Calculations on N1 Ta3 Zn2 [No. 213] with r2SCAN yield a plasma frequency of 1.83 eV, a rms Fermi velocity of 3.42 ×10⁵ m/s and a resistivity times mean free path of 51.5 ×10⁻¹⁶ Ω m². With r2SCAN, we obtain for Pt1 Sn1 Y1 [No. 189] a shear modulus of 59.6 GPa, a Young's modulus of 153 GPa, a Poisson ratio of 0.29, a density of 10.3 g/cm³, a hydrostatic bulk modulus of 119 GPa and a universal anisotropy index of 0.16.